Formula; Functional; Interface dipole [eV]
Cu3TaS4(100) covered by LaCd(100); r²SCAN+rVV10; -1.83
CaAgAs(10-10) covered by LaZn5(10-10); r²SCAN+rVV10; 0.32
InP(110) covered by Bi2O2Te(103); r²SCAN+rVV10; -0.47
KNbO3(010) covered by Mg2GeO4(110); r²SCAN+rVV10; 0.29
GeSe(100) covered by TaP(001); r²SCAN+rVV10; 0.71
I-42d AgInSe2(101) on R-3 BiI3(01-12); r²SCAN+rVV10; 0.22
hexagonal GaN(10-10) covered by NbP(001); r²SCAN+rVV10; 0.11
Ba2CaWO6(112) covered by SiB3(010); r²SCAN+rVV10; 0.70
Sb2TeSe2(0001) covered by Ta2Te3(20-1); r²SCAN+rVV10; 0.27
CdSiAs2(101) covered by CdSnP2(101); r²SCAN+rVV10; -0.28
PtSeS/PbFI vdW heterojunction; r²SCAN+rVV10; 0.149
GaP(110) covered by Ge(110); r²SCAN+rVV10; -0.02
Sb2TeSe2(0001) covered by hexagonal GaN(10-10); r²SCAN+rVV10; 0.43
ZnGeP2(101) covered by CuAlSe2(101), lattice match 2; r²SCAN+rVV10; 0.05
HoNiSb(110) covered by SiGe(110); r²SCAN+rVV10; 1.26
LiZnN(110) covered by NbP(001); r²SCAN+rVV10; 1.90
Fd-3m PrMg2(110) on I-42d SiO2(100); r²SCAN+rVV10; -1.33
SbI3 on BiOBr; r²SCAN+rVV10; 0.002
B4C(010) covered by SrSe(100); r²SCAN+rVV10; -2.00
GdScO3(001) covered by Li2S(110); r²SCAN+rVV10; 0.86
Cu3NbS4(110) covered by MgAu(110); r²SCAN+rVV10; -1.61
PdS2/ZrSe2 vdW heterojunction; r²SCAN+rVV10; -0.072
BeS(111)A covered by BAs(111)B, lattice match 4; r²SCAN+rVV10; -0.15
Cu2O(110) covered by NiAl(110); r²SCAN+rVV10; 0.76
I41/amd Sn(100) on Fd-3m ZnAl2O4(111); r²SCAN+rVV10; -0.68
Cmcm Pd3S(001) on Fd-3m Bi2Sn2O7(110); r²SCAN+rVV10; 0.49
MgAl2O4(100) covered by PaN(100); r²SCAN+rVV10; -1.64
IrF3(0001) covered by Si(111); r²SCAN+rVV10; -1.22
MgSe2(100) covered by cubic C(100); r²SCAN+rVV10; 0.06
Pnma YScO3(110) on R3m Sb2TeSe2(0001); r²SCAN+rVV10; -0.35
ScAl3N4(010) [wurtzite (11-20)] covered by ScAl3C3(0001); r²SCAN+rVV10; -0.91
B4C(010) covered by YSi(010); r²SCAN+rVV10; -2.21